DFT results

optB86b-vdW gives Ge3Se5F2 in P21 a formation energy of -0.76 eV/atom.
HSE06 predicts that monoclinic Ge2 Na3 Sc1 Se6 in No. 5 has a calculated band gap of 2.78 eV.
r²SCAN+rVV10 gives tetragonal Ba3 Hf2 O7 in No. 139 a net magnetic moment of 0.00 μB/atom.
r²SCAN+rVV10 predicts that tetragonal Mg2 Se4 Sn1 in No. 139 has a volume of 23.2 Å³/atom.
r²SCAN+D4 gives a (001) slab of monoclinic Ge2 H2 Si5 in No. 8 a surface energy of 0.03 J/m2.
r²SCAN gives orthorhombic B1 N1 Ta2 in No. 63 a density of 14.73 g/cm³, an energy above competing phases of 101 meV/atom, a cohesive energy of 7.74 eV/atom and a states at Fermi level of 0.23 per eV per atom.
r²SCAN predicts that MnTiO4 in P21212 has a net magnetic moment of 0.00 μB/atom.
r²SCAN+rVV10 gives monoclinic S3 V2 in No. 11 a largest atomic moment of 1.61 μB, a magnetisation of 0.00 T and a lead of parallel spins over the best other order of -31 meV per magnetic atom.